Computed values

Compound & Space group & Case & Theory & Result \\
\hline
Ti5Pb & Cmmm & - & PBEsol+DMFT & largest lasting moment of a d shell in the paramagnet 0.630 μB; largest instantaneous moment of a d shell 1.753 μB; mass enhancement of the quasiparticles 1.376 \\
PtPdRb$_2$O$_4$ & Amm2 & biaxial ε$_∥$ = -2.4%, (100) plane & PBEsol+DMFT & largest lasting moment of a d shell in the paramagnet 0.065 μB; largest instantaneous moment of a d shell 0.911 μB; mass enhancement of the quasiparticles 1.009 \\
CaMnTeSO8 & P3m1 & on the lattice of CaMgTeSO8 & PBEsol+DMFT & largest lasting moment of a d shell in the paramagnet 4.800 μB; largest instantaneous moment of a d shell 4.821 μB \\
Hf4Zr2FeAs2 & Amm2 & -2% uniaxial strain along [010] & PBEsol+DMFT & largest lasting moment of a d shell in the paramagnet 0.314 μB; largest instantaneous moment of a d shell 1.769 μB; mass enhancement of the quasiparticles 1.095 \\
AlNi$_3$Mn$_4$ & Immm & - & PBEsol+DMFT & largest lasting moment of a d shell in the paramagnet 1.623 μB; largest instantaneous moment of a d shell 2.527 μB; mass enhancement of the quasiparticles 2.550 \\
Zr8Co6PdPt & P2/m & - & PBEsol+DMFT & largest lasting moment of a d shell in the paramagnet 0.610 μB; largest instantaneous moment of a d shell 1.546 μB; mass enhancement of the quasiparticles 1.659 \\
Cu$_2$Ni$_7$ & C2/m & - & PBEsol+DMFT & largest lasting moment of a d shell in the paramagnet 0.315 μB; largest instantaneous moment of a d shell 1.027 μB; mass enhancement of the quasiparticles 2.253 \\
Co$_3$Cr & I4/mmm & biaxial ε$_∥$ = -0.5%, (001) plane & PBEsol+DMFT & largest lasting moment of a d shell in the paramagnet 0.465 μB; largest instantaneous moment of a d shell 2.061 μB; mass enhancement of the quasiparticles 1.635 \\
VWS3Se & P3m1 & at 6 GPa & PBEsol+DMFT & largest lasting moment of a d shell in the paramagnet 0.456 μB; largest instantaneous moment of a d shell 1.808 μB; mass enhancement of the quasiparticles 1.434 \\
FeReGe & P6$_3$/mmc & - & PBEsol+DMFT & largest lasting moment of a d shell in the paramagnet 0.936 μB; largest instantaneous moment of a d shell 1.956 μB; mass enhancement of the quasiparticles 1.721 \\
BaLaTi2O6 & P4/mmm & - & PBEsol+DMFT & largest lasting moment of a d shell in the paramagnet 0.187 μB; largest instantaneous moment of a d shell 1.258 μB; mass enhancement of the quasiparticles 1.378 \\
NiCu$_2$Fe$_5$ & R$\bar{3}$m & - & PBEsol+DMFT & largest lasting moment of a d shell in the paramagnet 2.281 μB; largest instantaneous moment of a d shell 2.600 μB \\
Al$_{12}$Mn & Im$\bar{3}$ & at p = 20 GPa & PBEsol+DMFT & largest lasting moment of a d shell in the paramagnet 0.099 μB; largest instantaneous moment of a d shell 1.822 μB; mass enhancement of the quasiparticles 1.056 \\
Co$_3$Ti & R$\bar{3}$m & lattice fixed to that of WCo$_3$ & PBEsol+DMFT & largest lasting moment of a d shell in the paramagnet 0.398 μB; largest instantaneous moment of a d shell 1.621 μB; mass enhancement of the quasiparticles 1.575 \\
RuSe$_4$ & C2/m & - & PBEsol+DMFT & largest lasting moment of a d shell in the paramagnet 0.043 μB; largest instantaneous moment of a d shell 1.368 μB; mass enhancement of the quasiparticles 1.064 \\
GaCu$_2$Fe & Fm$\bar{3}$m & at p = 6 GPa & PBEsol+DMFT & largest lasting moment of a d shell in the paramagnet 2.170 μB; largest instantaneous moment of a d shell 2.468 μB \\